First-principles data

formula, space group, system, functional, minimum distance between the two rhenium atoms [angstrom]
Nb11ReAl4, "P1, triclinic", middle pair, r²SCAN, 3.126
Nb7ReRh8, "Fmmm, orthorhombic", closely spaced impurity pair, r²SCAN, 2.587
Mg7ReC12, P1, middle pair, r²SCAN, 2.574